Computed values

Q: What does r²SCAN+rVV10 give for Sn<sub>2</sub>CdO<sub>2</sub>Br<sub>2</sub> [No. 12]?
A: The in-plane electron effective mass is 0.36 m_0, the DOS effective mass m<sub>d</sub>* of the conduction band is 0.78 m_0, the N<sub>c</sub> at 300 K is 1.7e+19 cm⁻³, the energy difference between the first and second conduction bands is 0.42 eV, the hole effective mass m<sub>h</sub>* is 1.3 m_0 and the in-plane effective mass of holes is 1.2 m_0.

Task: estimate the r²SCAN+rVV10 result for ordered KTe<sub>0.5</sub>Se<sub>1.5</sub> [No. 14].
Answer: computed electronic band gap 2.00 eV